| Formula | Case | Method | Remark | Electron effective mass [m₀] |
|---|---|---|---|---|
| α-tetrathiafulvalene (C6H4S4) | +1.5% biaxial strain in the (001) plane | r2SCAN+D4 | doubtful | 1.44 |